Calculated properties

With r2SCAN-D4/SMD//B3LYP-D4, we obtain for the aqueous oxidation of the Si-As bond of Si(OH)3-AsH2 (a cluster model of arsenic-doped silicon) by H2O2 (3 further explicit waters, etchant at 1 mol/L, multistep oxidation) (remark: this method missed its lab check) a Gibbs energy barrier at 25 °C (largest rise from the reactants or any minimum reached first) of 57.4 kJ/mol and a log10 of the Eyring rate per bond in s⁻¹ (25 °C, 1 mol/L of etchant) of 2.7.
Calculations on HF2⁻-mediated Si–N bond breaking in the Si(NHSiH3)(NH2)2-NHSiH3 cluster model of silicon nitride in water (3 further explicit waters, etchant at 1 mol/L, associative path) with ωB97M-V/C-PCM//B3LYP-D4 (remark: this method missed its lab check; probably overstates the barrier, as another protonated group would leave first; ωB97M-V's Si-N barriers are far below those from measured etch rates) yield a Gibbs energy barrier at 25 °C (largest rise from the reactants or any minimum reached first) of 62.6 kJ/mol and a log10 of the Eyring rate per bond in s⁻¹ (25 °C, 1 mol/L of etchant) of 1.8.
Calculations on HF attack on a Ge(OH)F2-OGe(OH)3 cluster representing GeO2 with Ge–O bond rupture in aqueous medium (3 further explicit waters, etchant at 1 mol/L, associative path) with LC-ωPBE-D3(BJ)/SMD//B3LYP-D4 (remark: this method missed its lab check) yield a Gibbs energy barrier at 25 °C (largest rise from the reactants or any minimum reached first, even off the path) of 41.3 kJ/mol and a log10 of the Eyring rate per bond in s⁻¹ (25 °C, 1 mol/L of etchant) of 5.6.
Calculations on the Zr–O bond-breaking reaction of the ZrO2 model cluster Zr(OH)3-OZr(OH)3 with HO2⁻ (O–O bond retained) in water (3 further explicit waters, etchant at 1 mol/L, an alternative to the lowest path found, a path on which the metal first binds the new group) with r2SCAN-D4/SMD//B3LYP-D4 (remark: this method missed its lab check; the metal has fewer neighbors than in many solids, so may react far more easily than its film; the metal may hold too few waters; ωB97M-V's barriers on metals are below measured ones; forms with a further bridge, which can be much lower, were left out) yield a Gibbs energy barrier at 25 °C (largest rise from the reactants or any minimum reached first) of 45.9 kJ/mol.